Relaxed structures from a DFT study of Sn at the coincidence interface of Cu(001) with TiN(001)

They can include metastable forms and reference structures, such as a clean host or a free molecule. Learned potentials proposed many of the starting structures, and made any amorphous part.

A slab (Cu104N36SnTi36), relaxed in r2SCAN with the first 31 atoms held:
177
Lattice="-7.5849 5.0566 0 -5.0566 -7.5849 0 0 0 35.75" pbc="T T F"
Ti -5.434 -5.484 12.796
N -3.381 -5.057 12.801
Ti -8.009 -3.838 12.8
Ti -3.754 -2.96 12.795
Ti -10.541 -2.147 12.797
Ti -6.322 -1.265 12.835
Ti -2.104 -0.383 12.797
N -0.001 -0.001 12.756
Ti -8.89 0.43 12.795
Ti -4.635 1.309 12.8
N -2.529 1.681 12.799
N -9.263 2.527 12.801
Ti -7.211 2.954 12.796
N -5.06 3.374 12.799
N -5.921 -3.395 12.881
N -8.451 -1.667 12.879
N -4.193 -0.863 12.879
N -6.724 0.865 12.881
Cu -6.232 -3.709 14.977
Cu -8.767 -1.352 14.977
Cu -3.877 -1.178 14.977
Cu -6.413 1.179 14.977
Cu -6.346 -6.317 15.24
Cu -1.272 -1.289 15.243
Cu -11.373 -1.241 15.243
Cu -6.299 3.787 15.24
Cu -8.835 -3.83 15.317
Cu -3.756 -3.778 15.316
Cu -8.888 1.248 15.316
Cu -3.809 1.3 15.317
Cu -6.322 -1.265 15.42
N -5.481 -5.478 6.498
N -8.008 -3.789 6.501
N -3.795 -2.948 6.5
N -10.537 -2.105 6.499
N -6.323 -1.263 6.512
N -2.108 -0.421 6.499
N -8.849 0.423 6.5
N -4.637 1.264 6.501
N -7.164 2.952 6.498
Ti -3.369 -5.054 6.649
Ti -1.69 -2.527 6.649
Ti -0.002 0.002 6.642
Ti -5.057 3.369 6.65
Ti -7.588 -5.894 6.65
Ti -5.898 -3.366 6.663
Ti -8.425 -1.686 6.663
Ti -4.22 -0.839 6.662
Ti -6.746 0.84 6.662
N -7.586 -5.897 8.606
N -3.371 -5.056 8.606
N -5.9 -3.366 8.63
N -1.689 -2.526 8.606
N -8.427 -1.685 8.63
N -4.219 -0.84 8.629
N -0.002 0.002 8.595
N -6.746 0.841 8.629
N -5.059 3.371 8.606
Ti -5.478 -5.471 8.657
Ti -8.005 -3.789 8.661
Ti -3.796 -2.945 8.661
Ti -10.532 -2.108 8.657
Ti -6.323 -1.263 8.676
Ti -2.113 -0.42 8.657
Ti -8.85 0.42 8.661
Ti -4.641 1.264 8.661
Ti -7.167 2.947 8.656
Ti -7.586 -5.897 10.707
Ti -3.372 -5.059 10.706
Ti -5.903 -3.369 10.73
Ti -1.688 -2.524 10.707
Ti -8.428 -1.684 10.732
Ti -4.217 -0.843 10.731
Ti -0.001 0.001 10.709
Ti -6.741 0.843 10.73
Ti -5.059 3.371 10.708
N -5.476 -5.477 10.764
N -8.006 -3.789 10.776
N -3.796 -2.948 10.773
N -10.534 -2.109 10.765
N -6.323 -1.263 10.804
N -2.111 -0.418 10.766
N -8.848 0.421 10.774
N -4.639 1.263 10.776
N -7.168 2.949 10.764
Cu -7.554 -5.034 17
Cu -5.082 -5.042 16.96
Cu -7.584 -2.553 16.999
Cu -10.1 -2.507 16.962
Cu -5.034 -2.525 16.998
Cu -2.552 -2.496 16.998
Cu -10.094 -0.032 17.001
Cu -7.611 -0.003 16.997
Cu -5.062 0.025 17
Cu -2.545 -0.023 16.963
Cu -0.002 0 16.987
Cu -7.563 2.513 16.96
Cu -5.091 2.506 17.002
Cu -6.325 -6.326 18.771
Cu -8.862 -3.796 18.777
Cu -6.312 -3.788 18.787
Cu -3.791 -3.804 18.773
Cu -11.386 -1.261 18.769
Cu -8.847 -1.273 18.787
Cu -6.323 -1.264 18.783
Cu -3.798 -1.255 18.787
Cu -1.26 -1.269 18.768
Cu -8.855 1.278 18.774
Cu -6.335 1.26 18.79
Cu -3.782 1.268 18.778
Cu -6.321 3.799 18.77
Cu -7.583 -5.054 20.569
Cu -5.057 -5.061 20.568
Cu -10.123 -2.522 20.565
Cu -7.588 -2.532 20.571
Cu -5.049 -2.53 20.572
Cu -2.533 -2.528 20.569
Cu -10.114 0 20.568
Cu -7.598 0.003 20.573
Cu -5.056 0.004 20.57
Cu -2.521 -0.005 20.569
Cu -0.003 0 20.567
Cu -7.587 2.535 20.572
Cu -5.063 2.528 20.567
Cu -8.856 -3.79 22.344
Cu -6.323 -1.261 22.342
Cu -3.789 1.262 22.345
Cu -6.32 -6.321 22.359
Cu -6.317 -3.791 22.351
Cu -3.791 -3.794 22.364
Cu -11.383 -1.261 22.358
Cu -8.855 -1.264 22.358
Cu -3.792 -1.265 22.36
Cu -1.266 -1.266 22.362
Cu -8.857 1.27 22.359
Cu -6.326 1.263 22.351
Cu -6.326 3.796 22.357
Cu -7.588 -5.048 24.13
Cu -10.118 -2.531 24.139
Cu -7.585 -2.527 24.131
Cu -5.059 -2.522 24.143
Cu -7.589 0.002 24.14
Cu -5.057 -0.001 24.14
Cu -2.532 0.002 24.142
Cu -7.589 2.522 24.147
Cu -5.056 2.523 24.127
Cu -5.058 -5.049 24.15
Cu -2.531 -2.524 24.165
Cu -10.114 0.002 24.15
Cu -0.007 -0.003 24.151
Cu -6.323 -6.31 25.93
Cu -8.858 -3.784 25.919
Cu -6.318 -3.785 25.933
Cu -11.384 -1.269 25.926
Cu -8.86 -1.265 25.926
Cu -6.329 -1.262 25.927
Cu -6.315 1.259 25.927
Cu -3.785 1.269 25.921
Cu -6.322 3.781 25.925
Cu -3.788 -3.789 25.954
Cu -3.791 -1.267 25.95
Cu -1.271 -1.264 25.951
Cu -8.859 1.267 25.958
Cu -7.586 -5.013 27.663
Cu -5.084 -5.049 27.706
Cu -10.114 -2.581 27.695
Cu -7.615 -2.514 27.663
Cu -5.132 -2.522 27.695
Cu -10.081 -0.05 27.724
Cu -7.567 -0.007 27.67
Cu -5.061 0.004 27.668
Cu -0.031 -0.028 27.695
Cu -2.543 0.09 27.698
Cu -7.51 2.518 27.697
Cu -5.026 2.507 27.661
Sn -2.53 -2.509 28.203
Cu -11.398 -1.301 29.259

A slab (Cu105N36SnTi36), relaxed in r2SCAN with the first 31 atoms held:
178
Lattice="-7.5849 5.0566 0 -5.0566 -7.5849 0 0 0 35.75" pbc="T T F"
Ti -5.434 -5.484 12.796
N -3.381 -5.057 12.801
Ti -8.009 -3.838 12.8
Ti -3.754 -2.96 12.795
Ti -10.541 -2.147 12.797
Ti -6.322 -1.265 12.835
Ti -2.104 -0.383 12.797
N -0.001 -0.001 12.756
Ti -8.89 0.43 12.795
Ti -4.635 1.309 12.8
N -2.529 1.681 12.799
N -9.263 2.527 12.801
Ti -7.211 2.954 12.796
N -5.06 3.374 12.799
N -5.921 -3.395 12.881
N -8.451 -1.667 12.879
N -4.193 -0.863 12.879
N -6.724 0.865 12.881
Cu -6.232 -3.709 14.977
Cu -8.767 -1.352 14.977
Cu -3.877 -1.178 14.977
Cu -6.413 1.179 14.977
Cu -6.346 -6.317 15.24
Cu -1.272 -1.289 15.243
Cu -11.373 -1.241 15.243
Cu -6.299 3.787 15.24
Cu -8.835 -3.83 15.317
Cu -3.756 -3.778 15.316
Cu -8.888 1.248 15.316
Cu -3.809 1.3 15.317
Cu -6.322 -1.265 15.42
Sn -7.162 2.945 4.442
N -5.479 -5.482 6.497
N -8.009 -3.792 6.498
N -3.794 -2.95 6.499
N -10.522 -2.083 6.529
N -6.322 -1.264 6.509
N -2.131 -0.406 6.528
N -8.865 0.399 6.531
N -4.614 1.248 6.531
Ti -5.072 -7.522 6.57
Ti -10.05 -4.207 6.579
Ti -1.752 -2.543 6.579
Ti -6.734 0.779 6.59
N -7.165 2.946 6.604
Ti -5.899 -3.366 6.667
Ti -8.434 -1.681 6.663
Ti -4.213 -0.831 6.664
Ti -10.943 -0.008 6.652
Ti -2.538 1.677 6.652
N -5.9 -3.369 8.629
N -1.688 -2.529 8.586
N -8.428 -1.686 8.63
N -4.217 -0.84 8.631
N -10.954 -0.002 8.607
N -0.002 0 8.576
N -6.744 0.84 8.608
N -2.531 1.685 8.609
Ti -7.167 2.95 8.588
N -5.058 3.368 8.587
Ti -5.478 -5.478 8.663
Ti -8.009 -3.791 8.668
Ti -3.793 -2.945 8.669
Ti -10.544 -2.128 8.655
Ti -6.323 -1.262 8.684
Ti -2.094 -0.433 8.655
Ti -8.837 0.435 8.661
Ti -4.657 1.273 8.66
Ti -5.903 -3.37 10.719
Ti -1.692 -2.527 10.721
Ti -8.428 -1.684 10.731
Ti -4.217 -0.842 10.73
Ti -10.955 -0.005 10.707
Ti -0.002 0.002 10.722
Ti -6.742 0.839 10.747
Ti -2.529 1.685 10.707
N -7.169 2.948 10.745
Ti -5.058 3.371 10.722
N -5.475 -5.48 10.765
N -8.008 -3.791 10.776
N -3.795 -2.949 10.774
N -10.536 -2.113 10.764
N -6.323 -1.262 10.805
N -2.108 -0.421 10.765
N -8.847 0.422 10.773
N -4.641 1.264 10.776
Cu -7.553 -5.034 16.999
Cu -5.081 -5.042 16.962
Cu -7.583 -2.553 16.998
Cu -10.099 -2.505 16.962
Cu -5.033 -2.525 16.999
Cu -2.551 -2.496 17.001
Cu -10.093 -0.031 17.002
Cu -7.611 -0.002 16.999
Cu -5.061 0.025 17.001
Cu -2.545 -0.023 16.963
Cu -0.002 0 16.988
Cu -7.563 2.514 16.96
Cu -5.09 2.506 17.001
Cu -6.324 -6.325 18.77
Cu -8.861 -3.794 18.777
Cu -6.312 -3.786 18.788
Cu -3.79 -3.803 18.777
Cu -11.384 -1.26 18.768
Cu -8.846 -1.273 18.788
Cu -6.323 -1.264 18.783
Cu -3.797 -1.253 18.791
Cu -1.259 -1.267 18.771
Cu -8.854 1.279 18.778
Cu -6.334 1.262 18.79
Cu -3.781 1.271 18.779
Cu -6.319 3.8 18.77
Cu -5.056 -7.58 20.569
Cu -7.581 -5.051 20.573
Cu -5.058 -5.061 20.569
Cu -10.121 -2.521 20.569
Cu -7.588 -2.532 20.576
Cu -5.051 -2.529 20.573
Cu -2.532 -2.526 20.573
Cu -10.112 -0.001 20.569
Cu -7.595 0.003 20.573
Cu -5.057 0.009 20.57
Cu -2.52 0 20.57
Cu -7.583 2.538 20.573
Cu -5.059 2.531 20.57
Cu -6.322 -1.26 22.345
Cu -6.319 -6.317 22.364
Cu -8.854 -3.788 22.355
Cu -6.318 -3.79 22.359
Cu -3.792 -3.796 22.361
Cu -11.379 -1.259 22.364
Cu -8.853 -1.264 22.365
Cu -3.793 -1.259 22.355
Cu -1.261 -1.26 22.357
Cu -8.852 1.27 22.355
Cu -6.323 1.269 22.355
Cu -3.788 1.268 22.351
Cu -6.32 3.8 22.364
Cu -7.589 -5.048 24.146
Cu -7.58 -2.526 24.145
Cu -5.056 -2.52 24.142
Cu -2.528 -2.52 24.145
Cu -7.583 0.003 24.142
Cu -5.058 0.005 24.142
Cu -2.53 0.005 24.144
Cu -7.587 2.529 24.147
Cu -5.056 2.529 24.143
Cu -5.058 -7.582 24.156
Cu -5.059 -5.05 24.156
Cu -10.112 -2.525 24.156
Cu -10.11 0.006 24.155
Cu -6.323 -6.314 25.942
Cu -8.854 -3.783 25.946
Cu -6.316 -3.79 25.946
Cu -3.791 -3.786 25.943
Cu -11.377 -1.258 25.939
Cu -8.846 -1.261 25.943
Cu -6.319 -1.26 25.939
Cu -3.792 -1.256 25.939
Cu -1.26 -1.255 25.946
Cu -8.853 1.265 25.946
Cu -6.323 1.266 25.939
Cu -3.793 1.27 25.939
Cu -6.321 3.796 25.943
Cu -7.599 -5.048 27.676
Cu -5.084 -5.026 27.706
Cu -10.087 -2.547 27.707
Cu -7.57 -2.525 27.677
Cu -5.051 -2.511 27.676
Cu -2.526 -2.509 27.676
Cu -10.089 0.032 27.706
Cu -7.574 0.001 27.676
Cu -5.057 0.006 27.674
Cu -2.538 0.01 27.677
Cu -0.024 -0.021 27.705
Cu -7.587 2.521 27.678
Cu -5.062 2.523 27.675
Cu -11.381 -1.259 29.241

A slab (Cu104N36SnTi36), relaxed in r2SCAN with the first 31 atoms held:
177
Lattice="-7.5849 5.0566 0 -5.0566 -7.5849 0 0 0 35.75" pbc="T T F"
Ti -5.434 -5.484 12.796
N -3.381 -5.057 12.801
Ti -8.009 -3.838 12.8
Ti -3.754 -2.96 12.795
Ti -10.541 -2.147 12.797
Ti -6.322 -1.265 12.835
Ti -2.104 -0.383 12.797
N -0.001 -0.001 12.756
Ti -8.89 0.43 12.795
Ti -4.635 1.309 12.8
N -2.529 1.681 12.799
N -9.263 2.527 12.801
Ti -7.211 2.954 12.796
N -5.06 3.374 12.799
N -5.921 -3.395 12.881
N -8.451 -1.667 12.879
N -4.193 -0.863 12.879
N -6.724 0.865 12.881
Cu -6.232 -3.709 14.977
Cu -8.767 -1.352 14.977
Cu -3.877 -1.178 14.977
Cu -6.413 1.179 14.977
Cu -6.346 -6.317 15.24
Cu -1.272 -1.289 15.243
Cu -11.373 -1.241 15.243
Cu -6.299 3.787 15.24
Cu -8.835 -3.83 15.317
Cu -3.756 -3.778 15.316
Cu -8.888 1.248 15.316
Cu -3.809 1.3 15.317
Cu -6.322 -1.265 15.42
N -5.481 -5.479 6.498
N -8.009 -3.792 6.5
N -3.796 -2.951 6.5
N -10.537 -2.107 6.498
N -6.323 -1.265 6.511
N -2.108 -0.423 6.498
N -8.849 0.421 6.499
N -4.637 1.262 6.5
N -7.165 2.95 6.498
Ti -7.587 -5.896 6.649
Ti -1.691 -2.53 6.649
Ti -10.954 0 6.649
Ti -0.002 -0.001 6.641
Ti -5.058 3.367 6.649
Ti -5.899 -3.368 6.662
Ti -8.425 -1.689 6.662
Ti -4.22 -0.841 6.662
Ti -6.746 0.838 6.662
N -3.371 -5.058 8.605
N -5.9 -3.369 8.628
N -1.689 -2.528 8.606
N -8.426 -1.687 8.629
N -4.219 -0.842 8.629
N -0.002 -0.001 8.594
N -6.745 0.839 8.629
N -2.529 1.686 8.606
N -5.059 3.369 8.606
Ti -5.478 -5.474 8.656
Ti -8.005 -3.791 8.661
Ti -3.796 -2.947 8.66
Ti -10.532 -2.109 8.656
Ti -6.323 -1.265 8.675
Ti -2.113 -0.421 8.657
Ti -8.849 0.417 8.66
Ti -4.64 1.262 8.661
Ti -7.167 2.945 8.656
Ti -5.904 -3.371 10.73
Ti -1.688 -2.526 10.706
Ti -8.428 -1.686 10.731
Ti -4.217 -0.844 10.731
Ti -10.957 -0.004 10.707
Ti -0.002 -0.001 10.709
Ti -6.741 0.841 10.73
Ti -2.529 1.685 10.707
Ti -5.06 3.37 10.707
N -5.477 -5.478 10.764
N -8.006 -3.791 10.776
N -3.797 -2.949 10.774
N -10.535 -2.111 10.765
N -6.322 -1.265 10.804
N -2.111 -0.42 10.765
N -8.849 0.419 10.774
N -4.639 1.261 10.776
N -7.169 2.948 10.764
Cu -7.553 -5.035 17
Cu -5.082 -5.044 16.96
Cu -7.583 -2.555 16.998
Cu -10.1 -2.506 16.961
Cu -5.034 -2.527 16.998
Cu -2.551 -2.497 17.002
Cu -10.095 -0.033 17
Cu -7.612 -0.004 16.997
Cu -5.061 0.024 17.001
Cu -2.544 -0.024 16.962
Cu -0.002 -0.001 16.987
Cu -7.564 2.513 16.961
Cu -5.09 2.506 17.001
Cu -6.325 -6.328 18.771
Cu -8.862 -3.797 18.777
Cu -6.311 -3.791 18.79
Cu -3.792 -3.808 18.775
Cu -11.386 -1.264 18.769
Cu -8.848 -1.277 18.785
Cu -6.323 -1.266 18.78
Cu -3.798 -1.255 18.788
Cu -1.26 -1.267 18.772
Cu -8.855 1.275 18.776
Cu -6.333 1.259 18.787
Cu -3.78 1.268 18.778
Cu -6.32 3.798 18.77
Cu -7.582 -5.056 20.574
Cu -5.059 -5.067 20.574
Cu -10.122 -2.527 20.57
Cu -7.588 -2.536 20.569
Cu -5.051 -2.531 20.571
Cu -2.535 -2.53 20.567
Cu -10.115 -0.007 20.568
Cu -7.595 -0.002 20.567
Cu -5.057 0.007 20.567
Cu -2.522 -0.002 20.572
Cu -0.001 0.001 20.573
Cu -7.585 2.534 20.568
Cu -5.059 2.525 20.567
Cu -6.32 -1.262 22.339
Cu -8.855 1.262 22.346
Cu -6.323 -6.323 22.372
Cu -8.853 -3.795 22.352
Cu -6.32 -3.789 22.36
Cu -3.792 -3.796 22.356
Cu -11.376 -1.268 22.37
Cu -8.846 -1.272 22.357
Cu -3.796 -1.262 22.356
Cu -1.268 -1.271 22.356
Cu -6.329 1.265 22.351
Cu -3.793 1.265 22.356
Cu -6.321 3.788 22.359
Cu -5.037 -5.026 24.145
Cu -5.056 -2.509 24.149
Cu -10.099 -0.008 24.146
Cu -7.585 -0.005 24.135
Cu -5.069 0.01 24.146
Cu -2.553 -0.025 24.15
Cu -7.604 2.511 24.149
Cu -5.076 2.526 24.15
Cu -7.563 5.021 24.145
Cu -7.618 -5.028 24.154
Cu -10.094 -2.541 24.153
Cu -7.571 -2.524 24.151
Cu -2.536 -2.541 24.153
Cu -8.869 -3.775 25.974
Cu -3.79 -3.789 25.964
Cu -6.308 -3.702 26.005
Cu -1.271 -1.362 26.003
Cu -11.28 -1.276 25.96
Cu -8.815 -1.282 25.958
Cu -3.806 -1.263 25.961
Cu -6.312 -1.228 25.952
Cu -8.873 1.214 25.957
Cu -6.365 1.268 25.951
Cu -3.883 1.277 25.992
Cu -6.323 3.777 25.961
Sn -6.309 -6.321 26.116
Cu -2.557 -2.593 27.738
Cu -7.55 -2.492 27.738
Cu -5.038 -2.419 27.742
Cu -7.585 -0.023 27.716
Cu -5.112 0.05 27.731
Cu -7.631 2.434 27.737
Cu -5.147 2.546 27.736
Cu -7.729 -4.957 27.816
Cu -10.039 -2.563 27.77
Cu -2.645 -0.124 27.817
Cu -10.06 -0.01 27.754
Cu -4.996 -4.871 27.865
Cu -7.51 4.872 27.852
Cu -11.352 -1.273 29.306
